Calculated properties

Task: estimate the DFT (r2SCAN) result for monoclinic Cu2SiS3 (Cc).
Answer: largest linear electro-optic coefficient 3.08 pm/V, maximum n³r 69.2 pm/V and maximum n³r/ε with ε along the applied field 7.15 pm/V

Q: What does DFT (r2SCAN) give for ZnO?
A: The largest linear electro-optic coefficient is 4.06 pm/V, the maximum n³r is 37.7 pm/V and the maximum n³r/ε with ε along the applied field is 3.89 pm/V.

Task: estimate the DFT (r2SCAN) result for ZnAg2SiO4 (I-4).
Answer: largest linear electro-optic coefficient 6.13 pm/V, maximum n³r 51.6 pm/V and maximum n³r/ε with ε along the applied field 4.44 pm/V

Task: estimate the DFT (r2SCAN) result for TiCa5N4F2 (Amm2).
Answer: largest linear electro-optic coefficient 4.71 pm/V, maximum n³r 47.9 pm/V and maximum n³r/ε with ε along the applied field 4.14 pm/V

Q: What does DFT (r2SCAN) give for Lu2C3N6 (R32)?
A: The largest linear electro-optic coefficient is 3.85 pm/V, the maximum n³r is 18.8 pm/V and the maximum n³r/ε with ε along the applied field is 3.71 pm/V.

Q: What does DFT (r2SCAN) give for AgPN2 (I-42d)?
A: The largest linear electro-optic coefficient is 1.65 pm/V, the maximum n³r is 21.4 pm/V and the maximum n³r/ε with ε along the applied field is 1.92 pm/V.

Q: What does r²SCAN and r²SCAN+rVV10 give for Al2Se2S (Imm2)?
A: The largest linear electro-optic coefficient is 2.40 pm/V, the maximum n³r is 27.6 pm/V and the maximum n³r/ε with ε along the applied field is 3.04 pm/V.

Task: estimate the DFT (r2SCAN) result for Zn5Se4S (P3m1).
Answer: largest linear electro-optic coefficient 2.46 pm/V, maximum n³r 37.8 pm/V and maximum n³r/ε with ε along the applied field 3.99 pm/V